diamond cubic Si (Fd-3m), interstitial C next to interstitial F, charge 0, spin 1/2, about Cs symmetry, nucleus: F with 1 Si at 1.66 Å, part of the defect, 2.7 Å from the atom with the most spin by r2SCAN on HSE06 geometries (remark: sensitive to the k-mesh) → Voronoi spin population of the atom -0.001 electrons
α-quartz SiO2, phosphorus–fluorine defect pair (P_Si–F_i), charge +1, spin 1/2, about C1 symmetry, nucleus: P with 4 O at 1.51 to 1.53 Å, part of the defect, 6.15 Å from the atom with the most spin by HSE06 (remark: HSE06, which gave the structure, may spread the hole too far) → Voronoi spin population of the atom 0.000 electrons
β-SiC, silicon-site boron, 3C polytype, charge 0, spin 1/2, about C3v symmetry, nucleus: Si with 4 C at 1.89 Å, 3.47 Å from the atom with the most spin, mean of 3 alike by PBEsol on HSE06 geometries → Voronoi spin population of the atom 0.000 electrons
monoclinic HfO2 (P21/c), interstitial Ru, charge +1, spin 1/2, about Ci symmetry, nucleus: Hf with 7 O at 2.07 to 2.26 Å and 1 Ru at 2.52 Å, 2.52 Å from the atom with the most spin, mean of 2 alike by r2SCAN on HSE06 geometries → Voronoi spin population of the atom -0.004 electrons